Simulation summary

CaLa2SnO (P4/mmm, No. 123) / r2SCAN+rVV10 / ΔEf: -1.7 eV atom⁻¹